{"formula": "wolframite-type ScTaO4", "sg": "P2/c", "case": "As substituting for Sc, 1 in 4", "xc": "MACE-MPA-0+D3(BJ) (machine-learned potential)", "substitution energy E_sub [eV]": 7.01}
{"formula": "Cd4ZnS5 (cadmium zinc sulfide)", "case": "(010)-cut slab, ~10 Å thick ({110} of the parent cubic lattice)", "xc": "DFT (r2SCAN)", "IP [eV]": 6.15}
{"formula": "In3PAs2", "sg": "P-3m1", "case": "(10-10) surface, 13.7 Å film", "xc": "HISS", "density of states within about 0.2 eV of the Fermi energy [states/eV per atom]": 0.352}
{"formula": "tetragonal CuLa2LiO2S2", "sg": "#115", "case": "neutral vacancy on the lithium sublattice (VLi), relative to the pure elements, supercell of 32 atoms", "xc": "hybrid DFT (HSE06)", "remark": "doubtful: it includes the strain energy of another functional's geometry", "energy of formation [eV]": 3.12}
{"formula": "tetragonal HgMoIr2 intermetallic", "sg": "#123", "xc": "DFT (PBEsol)", "density of states within about 0.4 eV of the Fermi energy [states/eV per atom]": 0.597, "G_H [GPa]": 99.42, "isotropic Young's modulus in the Voigt–Reuss–Hill (VRH) scheme [GPa]": 262.2, "elastic stiffness coefficient c11 [GPa]": 462.3, "elastic stiffness coefficient c12 [GPa]": 116.0, "elastic stiffness coefficient c13 [GPa]": 174.1}
{"formula": "Zr4NbN5", "sg": "R-3m", "case": "neutral N vacancy (site 3 of 3), 30-atom cell", "xc": "DFT (PBEsol)", "density of states within about 0.4 eV of the Fermi energy [states/eV per atom]": 0.347}
{"formula": "rhombohedral Sr3LaMgIn3 intermetallic", "sg": "#160", "xc": "vdW-DF-C09", "remark": "doubtful: it includes the strain energy of another functional's geometry", "mixing enthalpy with respect to R-3m La4MgIn3 and R-3m Sr4MgIn3 [meV/atom]": 17.04}
{"formula": "MgZn2Al3Sb3Te3", "sg": "Cm", "xc": "WC", "hole effective mass (harmonic mean over directions) [mₑ]": 0.194, "mixing enthalpy with respect to R3m ZnAlSbTe and R3m MgAlSbTe [meV/atom]": 0.459}
{"formula": "tetragonal AuAl intermetallic", "sg": "#140", "xc": "DFT (PBEsol)", "density of states within about 0.2 eV of the Fermi energy [states/eV per atom]": 0.313}
{"formula": "RhCu4Zn5", "sg": "P4/mmm", "case": "(110) surface, 6.3 Å film", "xc": "DFT (r2SCAN)", "remark": "doubtful: the cells may differ in a second way, such as a distortion that only some of them made, so their differences needn't come from the stated change", "electron work function [eV]": 4.74}
{"formula": "GaSF", "case": "neutral vacancy on the gallium sublattice (VGa) in a sheet, cell size N_atoms = 48", "xc": "HSE12s", "remark": "doubtful", "electron affinity (EA) [eV]": 5.79}
{"formula": "hexagonal Zr12C6AsP2Se3", "sg": "#189", "xc": "SevenNet-0 (machine-learned potential)", "polycrystalline transverse sound velocity [km/s]": 3.420, "Θ_D (elastic) [K]": 446.5}
{"formula": "NbSn2S6 (niobium tin sulfide)", "case": "substitutional aluminum on the tin site (AlSn) in a sheet, on 1 of 8 sublattice sites", "xc": "hybrid DFT (HSE06)", "electron work function [eV]": 6.10}
{"formula": "monoclinic Sn3Zr2S3Se7", "sg": "#8", "case": "neutral fluorine interstitial (F_i), relative to the pure elements, supercell of 30 atoms", "xc": "DFT-LDA", "remark": "doubtful: it includes the strain energy of another functional's geometry", "energy of formation [eV]": -3.35}
{"formula": "hexagonal LaF3 (lanthanum fluoride)", "sg": "#176", "case": "substitutional strontium on the lanthanum site (SrLa), on 1 of 12 sublattice sites", "xc": "DFT (PBEsol)", "calculated widest gap in the density of states around E_F [eV]": 6.583, "calculated E_LUMO − E_HOMO [eV]": 0.000, "experimental value": "undoped LaF3 (P-3c1): band gap 10.0 eV (approximate)"}
{"formula": "tetragonal TiNbPdZn intermetallic", "sg": "#99", "case": "neutral titanium-on-palladium antisite (TiPd), cell size N_atoms = 32", "xc": "DFT (r2SCAN)", "density of states within about 0.4 eV of the Fermi energy [states/eV per atom]": 0.827}